| formula | symmetry | case | theory | remark | result |
|---|---|---|---|---|---|
| Y4P3Bi | Pm-3m | - | SOGGA11 | - | bulk modulus 72 GPa |
| high-temperature tetragonal NiLa2O4 | - | - | HISS | - | net magnetic moment 0.0 μB/atom |
| Al4RuRh2 | R3m, no. 160 | - | MACE-MPA-0 (machine-learned potential) | - | lowest optical phonon at the zone centre (negative if imaginary) 43.09 cm⁻¹ |
| Al2Ag3Co2 | C2/m, no. 12 | -0.8% biaxial strain in the (001) plane | DFT (r2SCAN) | - | lattice constant a 8.897 Å; lattice constant b 2.826 Å; lattice constant c 7.922 Å; density 8.267 g/cm³; mean distance to the nearest neighbour 2.515 Å; shortest distance from Ag to its first shell of neighbours 2.637 Å |
| SnY2Te4 | Cm, no. 8 | at 0.5 GPa | TASK | doubtful | mean electron effective mass 0.43 m_e |
| C10H14O4Pt | P-1, no. 2 | +1% biaxial strain in the (001) plane | r2SCAN+rVV10 | - | mean electron effective mass 2.68 m_e |
| CdBa2O3 | I4/mmm, no. 139 | - | DFT (LDA) | - | mean electron effective mass 0.35 m_e |
| CeNF | R-3m | +1.8% shear strain between [1-100] and [0001] | DFT-PBEsol | doubtful | mean electron effective mass 6.28 m_e |